First-principles data

Task: estimate the HSE06 hybrid DFT result for Sr2DyTaO6 [P21/c] (remark: 4f levels left out).
Answer: calculated bandgap 5.50 eV

Q: What does HSE06 hybrid DFT give for Zn2HfO4 [C2/m]?
A: The calculated bandgap is 4.55 eV.

Q: What does HSE06 hybrid DFT give for Ba4Ti3O10 [I4/mmm]?
A: The calculated bandgap is 3.23 eV.

Q: What does HSE06 hybrid DFT give for AgHg2GaTe4 [I-42m]?
A: The calculated bandgap is 0.55 eV.